Computed values

crystal; symmetry; system; method; remark; result
TiSn3S4Te4; C2/m; neutral Te interstitial, 36-atom cell; DFT (r2SCAN); -; DOS within ~0.4 eV of E_F 0.383 states/eV per atom
HfRuNiSi2; I-4m2; -; DFT-LDA; -; calculated bandgap energy 0.00 eV
Cs2Na4CuAgO4; Cmmm; -; rSCAN; doubtful; directional harmonic mean hole mass ⟨1/m_h*⟩⁻¹ 3.124 m0
Hf5Fe4Pd (101); P4/mmm; 9.1 Å film; r²SCAN+rVV10; -; DOS within ~0.2 eV of E_F 0.649 states/eV per atom